| Formula | Case | Method | Remark | E_B(Ti 2p3/2) (E_F = 0, calibrated to one experimental line) [eV] |
|---|---|---|---|---|
| bare TiN(100) | surface Ti atom (bonded to 5 N, and to C of the adsorbate; level with the adsorbate-free surface's top heavy atom) beside the adsorbed product of the step CoCp(CO)2 → Co(C5H5)(CO)* + CO*, coverage 0.86 per nm² | r2SCAN ΔSCF on r2SCAN+rVV10 geometries | its lab check passed, but had no case like this; its calibration, in a metal, may not carry over; the product may have lower forms | 454.68 |